| Compound | Symmetry | System | Theory | Quadrupole coupling eQVzz/h of ²⁷Al [MHz] | Net spin on the atom (in its Voronoi cell) [electrons] |
|---|---|---|---|---|---|
| wurtzite aluminum nitride | P63mc | Zr-for-Al substitution neighboring a Zn-for-Al substitution, charge +1, spin 1/2, about Cs symmetry, nucleus: Al with 4 N at 1.87 to 1.90 Å, 1.9 Å from the atom with the most spin | r2SCAN on HSE06 geometries | 4.25 | -0.003 |